First-principles data

At the r²SCAN level, the CuAu-I-type Ga₂SbAs (112) surface shows an IP of 4.85 eV.
According to vdW-DF-cx, orthorhombic indium monosulfide has a net spin moment of 0.00 μB/atom.
According to r2SCAN+U, spinel cadmium ferrite in Fd3̄m, cubic (gap: HSE06, wavelength: 589, thickness: 30) has a calculated Kane parameter Ep for the transition across the lowest direct bandgap of 0.04 eV.
At the r²SCAN level, BaPt₆P₂ in Pa3̄, cubic shows an energy width of the hyperbolic regime of 0.00 eV, a chroma C* of 2, a perceptual lightness L* of 75, an a* (CIE 1976 L*a*b*) of 0.00, a yellowness (b*) of 2 and a smallest eigenvalue of the plasma frequency tensor of 2.00 eV.
According to r²SCAN, Ta₃Mo₅ in Immm, orthorhombic has an E_f of -0.19 eV per atom.
At the r²SCAN level, V₈Ru in R3̄, rhombohedral shows an E_f of -0.18 eV per atom.
At the r2SCAN+rVV10 level, the (40-1) surface of α-As2Te3 in C2/m shows a surface energy σ of 0.28 J/m².
At the a fit to the RPA's screening (on r2SCAN's bands) level, RbSm(CO₃)₂ in C2/c, monoclinic shows an inverse screening radius of 1.38 Å⁻¹.
According to DD-r2SCANH, NiSi₃P₄ in I4̄2m, tetragonal has a smallest vertical gap relative to the band gap Eg, both from DD-r2SCANH of 0.16 eV.
According to HSE, CaDy2S4 in I-42d has a density of 5.62 g/cc and an energy above the convex hull of competing phases of 41 meV atom⁻¹.
At the r2SCANh level, Ca₂ScTaO₆ in P2₁/c, monoclinic shows a calculated Eg of 5.24 eV.
At the r²SCAN level, CdAl₄Sb₄S in I4̄, tetragonal shows a modulus of rigidity of 28 GPa and a Young's modulus of 72 GPa.
According to r²SCAN, La2ZnNiO6 in R-3 has a net spin moment of 0.00 μB/atom.
According to r2SCAN+rVV10, the Sr₂PBr (101̄7) surface in R3̄m, rhombohedral has a surface energy σ of 0.55 J/m².
According to GGA-PBEsol, Cd₄ZnTe₅ in R3m, rhombohedral (temperature: 300) has a c-axis lattice thermal conductivity at 300 K (BTE, PBEsol) of 3.69 W m-1 K-1.
According to r²SCAN, Pr₃Cu₄Si₄ in Immm, orthorhombic (remark: 4f moments left out) has a net spin moment of 0.00 μB/atom.
At the HSE level, Rb3RhF6 in Fm-3m shows a calculated smallest direct gap of 4.79 eV.
At the GGA-PBEsol level, Ti4ZnIn3 in P4/mmm shows an E_f of -0.21 eV per atom.
At the r²SCAN level, V₄W₃Al in Im3̄m, cubic shows a second-highest principal plasma energy divided by the highest of 1, a solar-weighted absorptance of a planar surface of 37 %, a visible light transmittance of a film 10 nm thick of 22 %, a Q_LSP (−ε′/ε″) at 633 nm of 0.15, a reflectance at 633 nm of 58 % and a polarization contrast in reflectance at 633 nm of 0 points.
At the HSE level, MgHgTe2 in R3m shows an E_f of -0.66 eV per atom.
At the r2SCAN+rVV10 level, NaAlPH in P3m1, trigonal shows an atomic volume of 17.3 A^3/atom.
At the r²SCAN level, TaW₂ in P6₃/mmc, hexagonal shows an E_f of 0.09 eV per atom.
According to r2SCAN+rVV10, Na₁₀SrSn₁₂ in I4̄3m, cubic has a density of 4.13 g/cc, an energy above the convex hull of competing phases of -6 meV atom⁻¹ and an atomisation energy per atom of 2.71 eV per atom.
At the r2SCAN+rVV10 level, the orthorhombic calcium hafnate (121) surface shows a surface energy σ of 1.68 J/m².